Computed values

AlH2I(ads) → AlHI(ads) + H(ads) on the Cu(111) surface | harmonic transition-state theory on RPBE//rev-vdW-DF2 | log10 of the rate constant of the forward reaction in s⁻¹ at 200 °C: 12.5 | log10 of the rate constant of the forward reaction in s⁻¹ at 300 °C: 12.6 | log10 of the rate constant of the forward reaction in s⁻¹ at 400 °C: 12.7 | log10 of the reaction probability per gas-surface collision at 300 °C: 0.0
bare monoclinic HfO2(-111), Hf atom (in Cl2Hf; bonded to 2 Cl, and to 3 O of the surface) of the adsorbed product of the step HfCl3* → HfCl2* + Cl* (earlier: HfCl4 dissociates at its bond to Cl), coverage 0.76 per nm² | HSE06 ΔSCF on r2SCAN+rVV10 geometries (remark: its lab check passed, but had no case like this; the product may have lower forms; less sure for a transition metal in a compound) | Hf 4f7/2 relative binding energy (substrate line set to zero): 0.14 eV
α-GeSe, Cr at an interstitial site (Cr_i) | r2SCAN+rVV10 (remark: a lower state may be missing) | unpaired electron count at charge +2: 4 | unpaired electron count at charge +1: 5 | unpaired electron count at charge 0: 4 | Cr site-projected magnetic moment inside the PAW augmentation sphere, defect charge +2: 3.26 Bohr magnetons | Cr site-projected magnetic moment inside the PAW augmentation sphere, defect charge +1: 3.49 Bohr magnetons | Cr site-projected magnetic moment inside the PAW augmentation sphere, defect charge 0: 3.16 Bohr magnetons
K2SrIn7 (Cmcm), r2SCAN structure, axes a < b < c | HSE06 + Boltzmann transport with a constant mean free path (remark: the same calculation in r2SCAN missed its lab check) | ordinary Hall effect (OHE) coefficient in a weak a-axis magnetic field at 295 K (negative for electrons): -7.35 ×10⁻¹⁰ m³/C | ordinary Hall coefficient R0 at 295 K in a weak field parallel to b (negative for electron-like carriers): 12.6 ×10⁻¹⁰ m³/C | RH (ordinary, B → 0, B ∥ c, T = 295 K, negative if electron-like): 13.3 ×10⁻¹⁰ m³/C | ordinary ⟨RH⟩ (295 K, B → 0, orientation average): 6.20 ×10⁻¹⁰ m³/C
amorphous Al2O3 with 7.2×10¹⁴ OH/cm², MoO2Cl2 adsorbed on a full inhibitor layer of ethanol (bound by EtOH + OH* → C2H5O* + H2O; 5.4 per nm²), surface cell area 1.11 nm², p = 10 Pa | transition-state theory on optB88-vdW//r2SCAN+rVV10 (remark: not checked against measurements; one patch of a glass that a learned potential made; the slab has a lower form; with estimated vibrations) | common logarithm of the fraction of sites occupied by the intact molecule at equilibrium at 400 °C, disregarding reactions: -7.3
h-BN (P6_3/mmc), Si substitutional on B (Si_B), at the measured lattice, charge +1, atom: B with 3 N at 1.43 to 1.53 Å, 2.7 Å from the defect | PBEsol ΔSCF on r2SCAN geometries (remark: such values missed their lab check, which had only other elements) | B 1s core-electron binding energy shift (ΔCEBE) relative to the pristine lattice: 1.54 eV
amorphous InGaZnO4, O atom (of a hydroxyl; neighbours Zn at 2.04 Å (which has 4 O), Zn at 2.09 Å (5 O), In at 2.15 Å (6 O); H at 0.987 Å; 0.99 Å from the defect) at interstitial H (charge +1; as a hydroxyl; nearest metals Zn at 2.4 Å, Zn at 2.5 Å, Zn at 2.6 Å, In at 2.7 Å and Zn at 2.9 Å) | LAK with a full core hole on r2SCAN geometries (remark: such values missed their lab check; a learned potential made the glass; includes a lasting rearrangement of the glass) | O K-edge XANES onset shift (same atom, with defect minus without): 2.01 eV | centre-of-gravity shift of the O K-edge absorption spectrum with respect to the same atom in the defect-free cell: 0.93 eV
C2H2_ads → CHC_ads + H_ads on silicon-terminated TaSi2(10-12) | RPBE//rev-vdW-DF2 (remark: not checked against measurements) | energy of reaction with all species adsorbed separately: 0.05 eV
m-ZrO2 (111) slab in vacuum (P21/c, 10 cation layers), adsorbate-free | r2SCAN+rVV10 (remark: not checked against measurements) | ⟨d_bond⟩ in cation layer 1 from the surface (both faces averaged): 2.116 Å | ⟨d_bond⟩ in cation layer 2 from the surface (both faces averaged): 2.140 Å | ⟨d_bond⟩ in cation layer 3 from the surface (both faces averaged): 2.142 Å | ⟨d_bond⟩ in cation layer 4 from the surface (both faces averaged): 2.143 Å | ⟨d_bond⟩ in cation layer 5 from the surface (both faces averaged): 2.143 Å
neutral K atom interacting with a neutral Hg atom in vacuum, lowest electronic state found, unrestricted calculation | scalar-relativistic Hartree-Fock (remark: unlike r2SCAN's) | N↑ − N↓ at 0.45 Å separation: 3
amorphous SiO2 with 4.1×10¹⁴ OH/cm², reaction O-H* + RuO4 → O-RuO3(OH)* at a full inhibitor layer of trimethoxy(phenyl)silane (bound by SiPh(OMe)3 + H* → SiC8H11O2* + CH4O; 2.1 per nm²), surface cell area 1.45 nm², p = 10 Pa | transition-state theory on rev-vdW-DF2//r2SCAN+rVV10 (remark: not checked against measurements; one patch of a glass that a learned potential made; the slab has a lower form; with estimated vibrations) | log10(k/s⁻¹) from the adsorbed state at 250 °C: -0.9
amorphous oxide with a metal composition of In:Ga:Zn = 4:2:3, In atom (bonded to 5 O; 3.84 Å from the defect) at interstitial H (charge -1; as H on metal; nearest metals Zn at 1.6 Å, Zn at 2.0 Å, Ga at 2.5 Å, In at 3.2 Å and In at 3.2 Å) | LAK on r2SCAN geometries (remark: such values missed their lab check, which had only other elements; a learned potential made the glass; usually not the lowest form at this charge; the sign means little, as η is near 1) | ¹¹⁵In C_Q: 88 MHz
the gas-phase dissociation Si2Br6⁻ → SiBr3SiBr2⁻ + Br, parent molecule: hexabromodisilane | ωB97M-V//ωB97X-D3(BJ) (remark: not checked against measurements) | E_diss at 0 K: 1.85 eV
[Fe(NCS)(H2O)5]2+ cation in aqueous media, octahedral, sextet, ligand bound by 1 N; ligand, in any protonation state: thiocyanate | ωB97M-V/SMD//B3LYP-D4 with no outer waters | Wiberg bond index (WBI) for Fe–N(ligand): 0.53 | lowest Fe–OH2 Wiberg bond index: 0.20 | largest Fe–water Wiberg bond order: 0.23
beta-Si3N4 (P63/m), Fe on Si's site, charge 0, spin 2, about Cs symmetry, nucleus: N with 2 Si at 1.73 to 1.74 Å and 1 Fe at 1.81 Å, 1.81 Å from the atom with the most spin | r2SCAN on HSE06 geometries (remark: the ground state is unsure; in a test radical the isotropic part was over 25% off the all-electron value) | isotropic part of the nitrogen-14 hyperfine tensor: 0.15 MHz | dipolar hyperfine coupling T of ¹⁴N (A∥ = A_iso + 2T): -1.86 MHz
LiPd (P-6m2), (0001) top surface, current along [11-20], single crystal with fully diffuse surfaces | r2SCAN + a Boltzmann size-effect model (remark: not checked against measurements; its bulk resistivity comes from a calculation that missed its lab check) | resistivity of a 5 nm wide square wire at 295 K: 10.3 micro-ohm cm | resistivity of a 10 nm wide square wire at 295 K: 6.53 micro-ohm cm | resistivity of a 20 nm wide square wire at 295 K: 4.57 micro-ohm cm
single K atom on freestanding 1T-TiS2 monolayer with one S vacancy in the top S layer, adatom arriving from the upper side, at its relaxed position | r2SCAN+rVV10 | q_Bader(K): 0.90 e | Hirshfeld moment on K: 0.00 Bohr magnetons | total magnetic moment: 3 Bohr magnetons | closest K–S distance: 3.09 Å | closest K–Ti distance: 3.83 Å
Cl-terminated Si(001)-(2×1), neutral S atom on Si's site, A = 2.36 nm² per surface cell | RPBE//r2SCAN+rVV10 (remark: r2SCAN+rVV10 missed its lab check; includes a rearrangement of the surface; other bonds change too) | ΔE(9→top), negative when favorable: -1.02 eV
C_i near the SiO2/4H-SiC interface on the polar c-plane faces, 6.1 Å into the 4H-SiC from interface 2, the C face, (000-1), of 4H-SiC against SiO2, bonded to 1 C + 2 Si at charge +2, bonded to 4 Si at charge -2 | hybrid DFT (HSE06) (remark: one site in one model; this method missed its lab check) | isotropic hyperfine constant a_iso for C-13 on the atom carrying the most spin, charge state 0: 17.0 MHz
amorphous TiO2 with 4.1 OH per nm², reaction OH* + BuSH → SBu* + H2O (BuSH = butanethiol), 1.46 nm² cell, gas at 10 Pa | transition-state theory on ωB97M-V//r2SCAN+rVV10 (remark: r2SCAN+rVV10 missed its lab check on sticking probabilities; one patch of a glass that a learned potential made) | Ea(from adsorbed state, 250 °C) in the Arrhenius rate law: 0.45 eV | log10(k/s⁻¹) from the adsorbed state at 250 °C: 7.5 | log10 of the fraction of impinging molecules that react at 250 °C: -2.9
the gas-phase dissociative ionization e⁻ + RuF(NH2) → RuF + NH2⁺ + 2 e⁻ | PBE0-D3(BJ)//ωB97X-D3(BJ) (remark: not checked against measurements) | thermochemical threshold Eth(0 K): 14.46 eV
OH-covered Cu2O(100) (5.6 bridging OH per nm²), a model for native Cu oxide, reaction [C4H9S]* + HfCl4 → Cl* + [C4H9S]HfCl3 at a full inhibitor layer of butanethiol (bound by BuSH + OH* → C4H9S* + H2O; 5.6 per nm²), A = 1.43 nm² per cell | optB88-vdW//r2SCAN+rVV10 (remark: not checked against measurements; from a constrained structure, not a true saddle) | ΔETS (vs. separated reactants): 3.64 eV | reaction barrier from the adsorbed state: 4.08 eV
surface reaction Al(acac)(CH3)(ads) → Al(CH3)(ads) + acac(ads) on IrAl(110) with Al/Ir termination, acac: acetylacetonate | RPBE//rev-vdW-DF2 (remark: the saddle has no imaginary mode on a rigid slab; the surface itself rearranges; DFT didn't follow the whole path) | reaction barrier measured from the adsorbed reactant: 1.31 eV
the reaction CH3C* → CH3* + C* on Ir(111) | r2SCAN+rVV10//rev-vdW-DF2 (remark: the same calculation in rev-vdW-DF2 missed its lab check) | reaction barrier measured from the adsorbed reactant: 1.77 eV
wurtzite ZnO, stress-free | hybrid DFT (HSE06) | static dielectric constant perpendicular to c at fixed strain: 8.11 | static dielectric constant parallel to c at constant strain, ε∥^S: 9.04
intermediate in the aqueous cleavage of the Si-F bond of Si(SiH3)3-F (a cluster model of silicon after a halogen's etch) by NH3, 3 further explicit waters, etchant at 1 mol/L, associative path; at this point: adduct | B3LYP-D4/C-PCM | Si–F distance to the leaving group: 1.858 Å | length of the new Si-N bond: 2.099 Å | entering group–reaction centre–leaving group bond angle: 180 °
gas-phase dissociative ionization e⁻ + GeH3Et → GeH3 + C2H5⁺ + 2 e⁻ | PBE0-D3(BJ)//ωB97X-D3(BJ) (remark: not checked against measurements) | thermochemical threshold Eth(0 K): 11.22 eV
La substituting for Hf in a TiN(001)/monoclinic HfO2(010)/TiN(001) stack, 10.6 angstrom from the electrode's outer atomic plane at interface no. 1, inside monoclinic HfO2, bonding partners 7 O, 9.4×10¹³ per square centimetre | LAK (remark: one site in one model) | charge state adopted at the electrode's Fermi energy: -1 e | number of electrons transferred from the defect to the electrode (Bader): -0.45 | Bader charge of the La atom: 2.16 e
interstitial H in amorphous Ga-Zn-O with an Ga/Zn atomic ratio of 1/1, simulation cell of 162 atoms, sample ID 3, Fermi level at the conduction band bottom, energies vs. ½H2 | DD-PBE0 (remark: a learned potential made the glass; not checked against measurements; includes a lasting rearrangement of the glass) | formation energy at the energetically preferred site for a hydroxyl beside a pair of trapped electrons, net charge -1: -0.78 eV
uncovered (110) face of tungsten, N atom (in C5H16NSi2; bonded to H and 2 Si, and to W of the surface) of reacted SiMe3(NHSiMe3) (split into C5H16NSi2 (on W) and CH3 (on W)), coverage 0.88 × 10¹⁴ cm⁻² | PBEsol ΔSCF on r2SCAN+rVV10 geometries (remark: its lab check passed, but had no case like this; other products may be lower) | N 1s core-level binding energy (CLBE, Fermi-level reference, aligned to one measured peak): 398.36 eV
CNH/Ru(10-11) | RPBE//rev-vdW-DF2 (remark: the same calculation in rev-vdW-DF2 missed its lab check) | ΔE_form with CH4, NH3 and H2 gases as the energy reference: 1.54 eV
the gas-phase dissociative electron attachment e⁻ + SiMe2(NEt2) → SiMe2 + NEt2⁻ | B2GP-PLYP-D3(BJ)//ωB97X-D3(BJ) (remark: not checked against measurements) | thermochemical threshold Eth(0 K): 2.27 eV